Computed values

tetragonal LaZnGa3 in I4mm, No. 107
functional: HSE06
wavenumber of the lowest-lying optical phonon at the Brillouin zone centre (negative if imaginary): 47.60 cm⁻¹

trigonal Cd2Al2S2Se3 in P-3m1, No. 164, lattice parameters set to Mg2Al2S2Se3 values
functional: HSE06+D3
theoretical Eg^dir: 1.828 eV

orthorhombic SrInGaSe4 in I222, No. 23
functional: DD-RSH-CAM
theoretical band gap: 3.4 eV

monoclinic In2AlSb3 in Cm, No. 8
functional: PBEsol
density of states within about 0.2 eV of the Fermi energy: 0.409 states/eV per atom